{"compound": "Cr6AlSi", "space_group": "Pm-3", "method": "r2SCAN", "Cr-3d N(E_F) per eV per Cr atom": 0.49, "Al-3p N(E_F) per eV per Al atom": 0.12, "Si-3p N(E_F) per eV per Si atom": 0.11}
{"compound": "rhombohedral Sc₂BiS (scandium bismuth sulfide)", "space_group": "R3̄m, #166", "method": "r2SCAN", "Sc-3d N(E_F) per eV per Sc atom": 0.82, "Bi-6s N(E_F) per eV per Bi atom": 0.009, "Bi-6p N(E_F) per eV per Bi atom": 0.19, "S-3p N(E_F) per eV per S atom": 0.052}
{"compound": "Sr3Ni2Zn2As4", "space_group": "P-3m1", "method": "r2SCAN", "Sr-4d N(E_F) per eV per Sr atom": 0.17, "Ni-3d N(E_F) per eV per Ni atom": 1.34, "Zn-3d N(E_F) per eV per Zn atom": 0.003, "As-4s N(E_F) per eV per As atom": 0.009, "As-4p N(E_F) per eV per As atom": 0.31}
{"compound": "tetragonal Ta-Ru compound Ta₃Ru", "space_group": "P4/mmm, #123", "method": "r2SCAN", "Ta-5d N(E_F) per eV per Ta atom": 0.32, "Ru-4d N(E_F) per eV per Ru atom": 0.25}
{"compound": "monoclinic Ta₃WSe₈ (tantalum tungsten selenide)", "space_group": "Cm, #8", "method": "r²SCAN+rVV10", "Ta-5d N(E_F) per eV per Ta atom": 0.41, "W-5d N(E_F) per eV per W atom": 0.19, "Se-4p N(E_F) per eV per Se atom": 0.056}
{"compound": "orthorhombic Y-Pd-Zn compound Y₂PdZn₃", "space_group": "Pmm2, #25", "method": "r2SCAN", "Y-4d N(E_F) per eV per Y atom": 0.98, "Pd-4d N(E_F) per eV per Pd atom": 0.13, "Zn-3d N(E_F) per eV per Zn atom": 0.010}
{"compound": "Ba2PdBi5", "space_group": "I4mm", "method": "r²SCAN+rVV10", "Ba-5d N(E_F) per eV per Ba atom": 0.26, "Pd-4d N(E_F) per eV per Pd atom": 0.17, "Bi-6s N(E_F) per eV per Bi atom": 0.030, "Bi-6p N(E_F) per eV per Bi atom": 0.44}
{"compound": "tetragonal Mg-Ir-Al compound MgIr₂Al", "space_group": "P4/mmm, #123", "method": "r2SCAN", "Ir-5d N(E_F) per eV per Ir atom": 0.26, "Al-3p N(E_F) per eV per Al atom": 0.17}